{"formula": "a-SiO2 with a surface OH coverage of 4.1 per nm²", "case": "reaction [CH3O3S]* + Hf(NMe2)4 → NMe2* + [CH3O3S]Hf(NMe2)3 (Hf(NMe2)4 = tetrakis(dimethylamido)hafnium) at a full inhibitor layer of methanesulfonic acid (bound by MeSO3H + OH* → CH3SO3* + H2O; 3.4 per nm²), 1.45 nm² surface unit cell, gas-phase pressure of 10 Pa", "xc": "transition-state theory on r²SCAN+rVV10", "remark": "not checked against measurements; one patch of a glass that a learned potential made; the separated products may be too high; the slab has a lower form; with estimated vibrations", "Arrhenius activation energy of desorption of the gaseous product (250 °C) [eV]": 0.84, "log10 of the prefactor of desorption of the gaseous product in s⁻¹ (250 °C)": 21.1, "log10 of the rate constant of desorption of the gaseous product in s⁻¹ (250 °C)": 13.0}
{"formula": "amorphous Si3N4 with 4.3 NH2 and 4.3 NH per nm²", "case": "reaction [C2H3O2]* + Hf(MeCp)2Me2 → Me* + [C2H3O2]Hf(MeCp)2Me (Hf(MeCp)2Me2 = dimethylbis(methylcyclopentadienyl)hafnium) at a full inhibitor layer of acetic acid (bound by AcOH + NH2* → C2H3O2* + NH3; 4.3 per nm²), less one molecule per cell,, 1.16 nm² cell, gas at 10 Pa", "xc": "transition-state theory on ωB97M-V//r²SCAN+rVV10", "remark": "not checked against measurements; its edge-sharing tetrahedra may be unusually reactive; one patch of a glass that a learned potential made; the slab has a lower form; with estimated vibrations", "Arrhenius activation energy of desorption of the gaseous product (250 °C) [eV]": 0.87, "log10 of the rate constant of desorption of the gaseous product in s⁻¹ (250 °C)": 10.9}
{"formula": "amorphous Al2O3 with 7.2 OH per nm²", "case": "reaction O-H* + MoOF4 → O-MoOF3* + HF at a full inhibitor layer of acetylacetone (enol) (bound by Hacac + OH* → C5H7O2* + H2O; 3.6 per nm²), less one molecule per cell,, 1.11 nm² cell, gas at 10 Pa", "xc": "transition-state theory on HSE06-D3(BJ)//r²SCAN+rVV10", "remark": "not checked against measurements; one patch of a glass that a learned potential made; the slab has a lower form; with estimated vibrations", "Arrhenius activation energy of desorption of the gaseous product (400 °C) [eV]": 0.20, "log10 of the rate constant of desorption of the gaseous product in s⁻¹ (400 °C)": 12.7}
{"formula": "a-HfO2 with a surface OH coverage of 6.7 per nm²", "case": "reaction OH* + HexSH → C6H13S* + H2O (HexSH = hexanethiol), 1.19 nm² surface unit cell, gas-phase pressure of 10 Pa", "xc": "transition-state theory on ωB97M-V//r²SCAN+rVV10", "remark": "not checked against measurements; one patch of a glass that a learned potential made", "Arrhenius activation energy of desorption of the gaseous product (250 °C) [eV]": 0.79, "log10 of the rate constant of desorption of the gaseous product in s⁻¹ (250 °C)": 8.8}